{"compound": "amorphous form of InGaZnO4", "system": "Ga atom (bonded to 5 O; to 6 O without the defect; 2.49 Å from the defect) at an O vacancy holding one H (charge +1; as H on metal; the missing O was bonded to 1 In, 2 Ga and 1 Zn; nearest metals Ga at 1.9 Å, Zn at 2.1 Å, In at 2.3 Å, Ga at 2.5 Å and Ga at 2.9 Å)", "method": "r2SCAN", "remark": "not checked against measurements; a learned potential made the glass; without the cell's charged background, about 0.2 eV higher per unit of positive charge; with the core hole its sign may differ", "Ga 1s binding energy shift without final-state effects, relative to the Ga average in the defect-free film [eV]": 0.29, "initial-state ΔBE(Ga 1s) vs. the same atom without the defect [eV]": 0.11}